DFT results

formula  symmetry  case  functional  result
SnGe3S4  Pm  +2.4% biaxial strain in the (001) plane, other dimensions held  r2SCAN+rVV10  energy relative to the unstrained cell 7.521 meV/atom; mean in-plane stress, positive in tension 2.144 GPa
AlNiCoNb  F-43m  under uniaxial strain of -1% in the [111] direction  SevenNet-l3i5 (machine-learned potential)  energy relative to the unstrained cell -0.236 meV/atom; uniaxial stress, positive in tension -1.132 GPa
w-BN  P6_3mc  -1% (11-20) biaxial strain  DFT (PBEsol)  energy relative to the unstrained cell 4.089 meV/atom; mean in-plane stress, positive in tension -10.82 GPa
Al3As2Sb  Imm2  +4.5% biaxial strain in the (010) plane, other dimensions held  SCAN+rVV10  energy relative to the unstrained cell 47.66 meV/atom; mean in-plane stress, positive in tension 6.263 GPa
fcc Ca  Fm-3m  ε = +3% along [111], all other strain components zero  MACE-MPA-0 (machine-learned potential)  energy relative to the unstrained cell 4.371 meV/atom; uniaxial stress, positive in tension 1.071 GPa
NbLaBa2O6  C2/m  under uniaxial strain of -1% in the [010] direction  PET-MAD-S 1.6+D3(BJ) (machine-learned potential)  energy relative to the unstrained cell 0.718 meV/atom; uniaxial stress, positive in tension -1.429 GPa
BiCa2K2As  P4mm  +0.75% (001) biaxial strain  r2SCAN meta-GGA  energy relative to the unstrained cell 0.460 meV/atom; mean in-plane stress, positive in tension 0.257 GPa
monoclinic TaBiBa2O6  -  +3% (100) biaxial strain  DFT (PBEsol)  energy relative to the unstrained cell 22.84 meV/atom; mean in-plane stress, positive in tension 7.447 GPa
Al3PAs2  P3m1  ε = +2% along [1-100], all other strain components zero  GFN1-xTB (tight binding)  energy relative to the unstrained cell 3.058 meV/atom; uniaxial stress, positive in tension 2.232 GPa
In2CaO4  Fd-3m  -3.6% (001) biaxial strain  r2SCAN+rVV10  energy relative to the unstrained cell 13.46 meV/atom; mean in-plane stress, positive in tension -4.396 GPa
Cu2BeBrCl3  Cm  -2.4% (010) biaxial strain, out-of-plane dimension fixed  PET-OMat-S (machine-learned potential)  energy relative to the unstrained cell 5.889 meV/atom; mean in-plane stress, positive in tension -1.880 GPa
Li5HF4  R-3m  +2% (0001) biaxial strain  PET-MAD-S 1.6 (machine-learned potential)  energy relative to the unstrained cell 3.057 meV/atom; mean in-plane stress, positive in tension 2.955 GPa
C40 CrSi2  -  -1.5% (0001) biaxial strain  PET-OMat-S (machine-learned potential)  energy relative to the unstrained cell 6.727 meV/atom; mean in-plane stress, positive in tension -6.284 GPa
Mg4RbP2As  P4/mmm  under uniaxial strain of +1.2% in the [100] direction  PBEsol+D3(BJ)  energy relative to the unstrained cell 1.019 meV/atom; uniaxial stress, positive in tension 1.071 GPa
zinc-blende GaSb  -  -1.5% (110) biaxial strain  r2SCAN+D4  energy relative to the unstrained cell 4.953 meV/atom; mean in-plane stress, positive in tension -1.889 GPa
Ca4PCl5  C2/m  under uniaxial strain of +2% in the [100] direction  MACE-MPA-0 (machine-learned potential)  energy relative to the unstrained cell 1.818 meV/atom; uniaxial stress, positive in tension 0.973 GPa
Na3TeF  Pm-3m  under uniaxial strain of +2.4% in the [111] direction  r2SCAN meta-GGA  energy relative to the unstrained cell 1.983 meV/atom; uniaxial stress, positive in tension 1.289 GPa
GaAlN2  P4/mmm  +3% uniaxial strain along [100], other dimensions held  DFT (PBEsol)  energy relative to the unstrained cell 12.52 meV/atom; uniaxial stress, positive in tension 14.73 GPa
Ba4SeTe3  Cmmm  +1.6% biaxial strain in the (001) plane  DFT (PBEsol)  energy relative to the unstrained cell 3.878 meV/atom; mean in-plane stress, positive in tension 0.947 GPa
MgCd3O4  P-43m  -0.75% uniaxial strain along [110]  r2SCAN meta-GGA  energy relative to the unstrained cell 0.170 meV/atom; uniaxial stress, positive in tension -0.486 GPa
Sn2S3Se  Ima2  -1% (001) biaxial strain  DFT-LDA  energy relative to the unstrained cell 1.436 meV/atom; mean in-plane stress, positive in tension -1.006 GPa
TiO2-B  -  ε = +1.5% along [001], all other strain components zero  r2SCAN meta-GGA  energy relative to the unstrained cell 2.468 meV/atom; uniaxial stress, positive in tension 4.304 GPa
cinnabar (HgS)  P3221  +1.6% biaxial strain in the (11-20) plane  PBEsol+D3  energy relative to the unstrained cell 3.686 meV/atom; mean in-plane stress, positive in tension 1.796 GPa
CuAu-ordered CuAlSe2  P-4m2  -1.6% uniaxial strain along [110]  r2SCAN+D3(BJ)  energy relative to the unstrained cell 0.654 meV/atom; uniaxial stress, positive in tension -0.623 GPa
GaAgMg2Se4  I-42m  under +3.38% shear between [100] and [001]  DFT (PBEsol)  energy relative to the unstrained cell 1.965 meV/atom; shear stress 0.740 GPa
Zr3S2Se4  P-3m1  +1% (0001) biaxial strain  SCAN+rVV10  energy relative to the unstrained cell 2.120 meV/atom; mean in-plane stress, positive in tension 1.420 GPa
HfZrGe2O8  I-4m2  +1.5% biaxial strain in the (100) plane  PET-OMat-S (machine-learned potential)  energy relative to the unstrained cell 7.188 meV/atom; mean in-plane stress, positive in tension 6.216 GPa
CsK2TlCl4  P2/m  +2.4% biaxial strain in the (001) plane  r2SCAN+SOC  energy relative to the unstrained cell 2.381 meV/atom; mean in-plane stress, positive in tension 0.454 GPa
wurtzite CdS  P63mc  +0.75% shear strain between [0001] and [1-100]  r2SCAN meta-GGA  energy relative to the unstrained cell 0.059 meV/atom; shear stress 0.110 GPa
SiO2  P6322  +2.4% uniaxial strain along [0001]  AM05  energy relative to the unstrained cell 6.078 meV/atom; uniaxial stress, positive in tension 5.175 GPa
spinel Ge3N4  -  under uniaxial strain of -1% in the [001] direction  r2SCAN meta-GGA  energy relative to the unstrained cell 0.951 meV/atom; uniaxial stress, positive in tension -3.078 GPa
In4NP3  R3m  +1% (0001) biaxial strain  HSE06 hybrid DFT  energy relative to the unstrained cell 2.130 meV/atom; mean in-plane stress, positive in tension 1.469 GPa